DFT results

RPBE ΔSCF on r2SCAN+rVV10 geometries run on adsorbate-free Pd (111) facet, surface Pd atom (bonded to 9 Pd, and to C and W of the adsorbate; level with the adsorbate-free surface's top heavy atom) beside reacted W(CO)6 (split into C5O5W (on Pd) and CO (on Pd)), coverage 0.95 per nm² (remark: its lab check passed, but had no case like this; other products may be lower) finished: Pd 3d5/2 BE (vs. E_F, one-point calibration to experiment) = 335.76 eV, XPS chemical shift of Pd 3d5/2 from the substrate component = 0.68 eV